Calculated properties

compound  space group  functional  ab-plane effective electron mass [mₑ]  electron mass parallel to the c-axis [mₑ]
Ba2YV2F11  P32  r²SCAN+U  0.72  0.75
AgMg2GaSe4  I-42m  r²SCAN+rVV10  0.18  0.19
Cs3Y3PuO8  R-3m  DFT (r2SCAN)  4.4  5.0
Ag2HfF8  P-3m1  DFT (r2SCAN)  14  0.38